When a V_O–S complex near the Si(001)/Si₄O₅N₂ interface (0.3 Å into the amorphous Si4O5N2 from interface 1) is calculated with HISS (remark: one site in one model; shallow levels aren't counted), the stable charge q for EV ≤ EF ≤ EC of Si is 0.00 e.